First-principles data

| Formula | Space group | Functional | net magnetic moment μ [μB/atom] |
|---|---|---|---|
| Li2Ni3F8 | P4332 | DFT-r2SCAN | 0.46 |